First-principles data

## monoclinic Sc2Al3InN6 (Cm)
PBE results
mixing enthalpy with respect to C2/m Sc5InN6 and C2/m Al5InN6: 83.97 meV/atom